First-principles data

Q: What does rVV10 give for La2 Ni1 Zn1 (No. 38) (under an applied pressure of 3 GPa)?
A: The N(E) within ~0.2 eV of E$_F$ is 1.046 states/eV per atom and the ⟨v$_F$⟩ is 2.527 10⁵ m/s.

Task: estimate the HSE06 hybrid DFT result for TiV2Ir (P42/mmc).
Answer: N(E) within ~0.2 eV of E$_F$ 0.574 states/eV per atom